First-principles data

TiCp2Me2 adsorbed on bare Cu(111), coverage 1.14 per nm², intact
functional: vdW-DF2
remark: the same calculation in r2SCAN+rVV10 missed its lab check
Ead (negative values indicate attraction to the surface): -0.57 eV

AlCl₃/graphene (freestanding), coverage 0.77 per nm², intact
functional: RPA@PBEsol//r2SCAN+rVV10
remark: not checked against measurements; counts from the monomer, though the vapour can be largely dimers
Ead (negative values indicate attraction to the surface): -0.44 eV

MoOCl4 adsorbed on TiN(111), with a full layer of NH in the places of the next N, coverage 1.08 per nm², intact
functional: r2SCAN+rVV10
remark: not checked against measurements; an idealized termination
Ead (negative values indicate attraction to the surface): -2.89 eV

Zr(NEtMe)4 adsorbed on α-cristobalite SiO2(101) with 4.9 Si-CH3 per nm², coverage 0.61 per nm², intact
functional: rev-vdW-DF2//r2SCAN+rVV10
remark: not checked against measurements
Ead (negative values indicate attraction to the surface): -0.57 eV

Mo(110) with adsorbed CH₃CHO
functional: r2SCAN+rVV10//rev-vdW-DF2
remark: the same calculation in rev-vdW-DF2 missed its lab check
adsorption energy, with more negative values meaning stronger binding: -2.40 eV
ΔE_form with CH₄, H₂O and H₂ gases as the energy reference: 0.47 eV

HfCp(NMe2)3 adsorbed on amorphous Si3N4 with 4.3 NH2 and 4.3 NH per nm², coverage 0.86 per nm², intact
functional: RPBE-D3//r2SCAN+rVV10
remark: not checked against measurements; one small patch, and a learned potential made the glass; the surface is metastable, as it has a lower form
Ead (negative values indicate attraction to the surface): -1.01 eV

CO/Co(0001), clean surface, coverage 1.19 per nm², intact
functional: r2SCAN+rVV10
remark: this method missed its lab check
Ead (negative values indicate attraction to the surface): -1.86 eV

EtOH adsorbed on fluorinated monoclinic HfO2(-111), with 18.3 F per nm², coverage 0.76 per nm², intact
functional: RPBE-D3//r2SCAN+rVV10
remark: not checked against measurements; the surface is metastable, as it has a lower form; a bond of the surface opens
Ead (negative values indicate attraction to the surface): -0.97 eV

pyridine adsorbed on bare hexagonal La2O3(0001), coverage 0.83 per nm², intact
functional: r2SCAN+rVV10
Ead (negative values indicate attraction to the surface): -0.85 eV

SiCl₂I₂ adsorbed on the Si-terminated (10-11) surface of hexagonal MoSi₂
functional: rev-vdW-DF2
remark: this method missed its lab check
adsorption energy, with more negative values meaning stronger binding: -0.65 eV
formation energy (gas-phase reference states: HCl, SiH₄, HI, H₂): -3.51 eV

InMe3 adsorbed on Si(110), with one H on each top Si atom, coverage 0.80 per nm², intact
functional: HSE06-D3//r2SCAN+rVV10
remark: not checked against measurements
Ead (negative values indicate attraction to the surface): -0.57 eV

Ru(Me-amd)2(CO)2 adsorbed on Ru(10-15), Me-amd: N,N'-dimethylacetamidinate
functional: optB88-vdW//rev-vdW-DF2
remark: the same calculation in rev-vdW-DF2 missed its lab check; some starts fell apart, so it may be short-lived
adsorption energy, with more negative values meaning stronger binding: -5.54 eV
ΔEf (vs. Ru(s), CH₄(g), NH₃(g), H₂O(g), H₂(g)): 7.14 eV

HF adsorbed on fluorinated anatase TiO2(001), with 4.7 terminal F per nm², coverage 0.78 per nm², intact
functional: HSE06-D3//r2SCAN+rVV10
remark: not checked against measurements; the real surface's reconstruction is left out
Ead (negative values indicate attraction to the surface): -0.34 eV

NbCl₅ over Ir(111) partly covered by a (2×2) O adlayer of one-quarter monolayer in fcc threefold hollows, coverage 0.98 per nm², intact
functional: rev-vdW-DF2
remark: not checked against measurements; partly dissociated, with a bond stretched by over 18%; at best metastable, as a reacted form is lower in r2SCAN+rVV10; a bond of the surface opens
Ead (negative values indicate attraction to the surface): -2.55 eV

TiF₄ on an a-Al₂O₃ surface with an OH density of 7.2 nm⁻², coverage 0.90 per nm², intact
functional: HSE06-D3//r2SCAN+rVV10
remark: not checked against measurements; partly dissociated, with a bond stretched by over 18%; one small patch, and a learned potential made the glass; the surface is metastable, as it has a lower form; a bond of the surface opens
Ead (negative values indicate attraction to the surface): -1.71 eV

SiMe3(NEt2) adsorbed on bare θ-TaN(0001), ending in Ta, coverage 1.12 per nm², intact
functional: r2SCAN+rVV10
remark: this method missed its lab check; the surface is metastable, as it has a lower form; at best metastable, as a reacted form is lower in r2SCAN+rVV10
Ead (negative values indicate attraction to the surface): -1.13 eV

Ru(C6H6)(chd) adsorbed on Al-terminated RuAl(100), chd: 1,3-cyclohexadiene
functional: RPBE//rev-vdW-DF2
remark: the same calculation in rev-vdW-DF2 missed its lab check
adsorption energy, with more negative values meaning stronger binding: 0.21 eV
formation energy E_f with respect to solid ruthenium and gaseous CH₄ and H₂: 15.54 eV

MoO2Cl2 adsorbed on fluorinated bixbyite In2O3(111), with 3.4 bridging F per nm², coverage 0.56 per nm², intact
functional: HSE06-D3//r2SCAN+rVV10
remark: not checked against measurements; a bond of the surface opens
Ead (negative values indicate attraction to the surface): -1.89 eV

CH₃CH₂CH₃ on tetragonal WSi₂(112) with Si termination
functional: r2SCAN+rVV10//rev-vdW-DF2
remark: the same calculation in rev-vdW-DF2 missed its lab check
adsorption energy, with more negative values meaning stronger binding: -0.32 eV
reaction energy of formation from gaseous CH₄ and gaseous H₂: 1.19 eV

atomic Cl adsorbed on Si-terminated C54-TiSi2(111)
functional: rev-vdW-DF2
remark: this method missed its lab check
adsorption energy, with more negative values meaning stronger binding: -3.30 eV
reaction energy of formation from gaseous HCl and gaseous H₂: -1.02 eV

NF₃ on clean CoSi₂(111) with a Si-Co-Si trilayer termination, coverage 0.91 per nm², intact
functional: r2SCAN+rVV10
remark: not checked against measurements; at best metastable, as a reacted form is lower in r2SCAN+rVV10
Ead (negative values indicate attraction to the surface): -0.17 eV

ZrCl4 adsorbed on bare Ti(0001), coverage 0.84 per nm², intact
functional: vdW-DF2
remark: the same calculation in r2SCAN+rVV10 missed its lab check; partly dissociated, with a bond stretched by over 18%; may include a change of the slab's magnetic state; at best metastable, as a reacted form is lower in r2SCAN+rVV10
Ead (negative values indicate attraction to the surface): -3.84 eV

CH₃OH/RuSi(110) (CsCl-type, Ru/Si-terminated)
functional: optB88-vdW//rev-vdW-DF2
remark: the same calculation in rev-vdW-DF2 missed its lab check
adsorption energy, with more negative values meaning stronger binding: -0.61 eV
ΔE_form with CH₄, H₂O and H₂ gases as the energy reference: 0.54 eV

Al(CH₃CH(CH₃)O)(C₂H₅)₂ adsorbed on the aluminum-terminated (110) surface of γ-phase TiAl
functional: rev-vdW-DF2
remark: this method missed its lab check; some starts fell apart, so it may be short-lived
adsorption energy, with more negative values meaning stronger binding: -2.04 eV
reaction energy to form it from solid aluminum and gaseous CH₄, H₂O and H₂: 2.17 eV

RuCp2 adsorbed on GaN(0001), with NH2 on three in four of the top Ga atoms and NH3 on the rest, coverage 0.95 per nm², intact
functional: rev-vdW-DF2//r2SCAN+rVV10
remark: not checked against measurements; the slab has an unscreened polarization field
Ead (negative values indicate attraction to the surface): -0.43 eV